At the r²SCAN+U level, hexagonal TiW3O8 (titanium tungsten oxide) in #186 shows a density ρ of 8.73 g/cm3 and a decomposition energy ΔEd (compound minus competing phases) of 149 meV per atom.